1. hexagonal PbAs (P-6m2, No. 187): DFT-PBE N(E) within ~0.2 eV of E_F 0.627 states/eV per atom, mean carrier speed at the Fermi energy 8.902 10⁵ m/s
2. orthorhombic Sr2ScNbO6 (Amm2, No. 38): DFT-PBE directional harmonic mean hole mass ⟨1/m_h*⟩⁻¹ 1.530 m0
3. rhombohedral V2Mo11Co13 (R-3m, No. 166): DFT-PBE largest local magnetic moment (spin contribution) 1.080 μ_B
4. hexagonal Y5Si3 (P6_3/mcm, No. 193), uniaxial strain ε = -1.5% along [0001]: DFT-PBEsol N(E) within ~0.4 eV of E_F 0.693 states/eV per atom, elastic strain energy 2.041 meV atom⁻¹, tension-positive uniaxial stress -1.815 GPa
5. Pb2SSe, 2D form: DFT-PBEsol average distance from each atom to its closest neighbor 2.721 Å, z_max − z_min of the atomic positions 2.774 Å, lattice constant a 4.249 Å, b lattice parameter 4.252 Å, average distance from the Pb site to its 3 nearest neighbors 2.885 Å
6. rhombohedral Co2PtNi2 (R-3m, No. 166), +1.6% isotropic strain within the (0001) plane: PET-OMat-S (machine-learned potential) mean atomic volume 12.4 Å³ per atom
7. monoclinic Cr3AgO6 (C2/m, No. 12): PBE+U largest local magnetic moment (spin contribution) 2.930 μ_B
8. tetragonal Rb3ZnCl5 (I4/mcm, No. 140): DFT-r2SCAN (remark: doubtful: it includes the strain energy of another functional's geometry) ΔH_f -1.99 eV/atom
9. SnSiO4 (Cmmm), +1.2% biaxial strain in the (010) plane: rigid-ion Morse (force field) elastic strain energy 6.087 meV atom⁻¹, average in-plane stress (tensile positive) 7.834 GPa
10. rhombohedral RuH3 (R-3c, No. 167): DFT-r2SCAN N(E) within ~0.4 eV of E_F 0.274 states/eV per atom, spin polarisation of the electronic states near the Fermi level -63.58 %, largest local magnetic moment (spin contribution) 0.492 μ_B
11. orthorhombic KBiHf2O6 (Amm2, No. 38), external pressure of 8 GPa: HSE06@PBE calculated band gap 5.34 eV
12. hexagonal MgZnPF (P-6m2, No. 187): DFT-PBEsol (remark: without LO-TO splitting) maximum zone-center phonon frequency (no LO-TO splitting) 377 cm-1
13. ZnSnCSe (I212121): DFT-PBE lattice constant a 5.237 Å, b lattice parameter 5.326 Å, lattice constant c 11.41 Å, volumetric mass density 5.740 g/cm3, average distance from each atom to its closest neighbor 2.234 Å, min. C–1NN distance 2.059 Å
14. rhombohedral Ta4VC5 (R-3m, No. 166): DFT-PBEsol mean atomic volume 10.6 Å³ per atom
15. LaFeO3 (R-3c), no spin: DFT (LDA) N(E) within ~0.2 eV of E_F 1.171 states/eV per atom
16. NaH2PO3Te (Cm): MACE-MPA-0 (machine-learned potential) (remark: doubtful: it relaxed to a cell whose proportions differ from the given one's by over 8%) mean atomic volume 16.4 Å³ per atom